Computed values

crystal & system & functional & result \\
\hline
Cl-terminated Si(111) (initially one Cl per surface Si) with 2.6 Cl atoms per nm² replaced by F & recoil ejection of F from the surface, single trajectory, F bonded to 1 surface Si atom and 0.45 Å lower than the highest atom, given 6.708 eV of kinetic energy along the outward normal, 1.15 nm² supercell, T = 0 K & r2SCAN molecular dynamics & gain in potential energy (at 6.86 fs) 1.73 eV; gain in potential energy (at 15.3 fs) 3.46 eV; gain in potential energy (at 24.26 fs) 4.50 eV; gain in potential energy (at 38.11 fs) 5.33 eV; gain in potential energy (at 55.44 fs) 5.76 eV \\
reconstructed bare monoclinic HfO$_2$(001) with O then replaced by 2 F at 0.9 per nm² & recoil ejection of HfF from the surface, outward-normal kick to the whole HfF group incl. shared ligands, 6 Hf-O and 1 F-Hf bonds to the surface, Hf 1.42 Å below the highest atom, 1.06 nm² cell, 0 K, one trajectory, 23.85 eV recoil & r2SCAN molecular dynamics & gain in potential energy (at 315.27 fs) 17.84 eV \\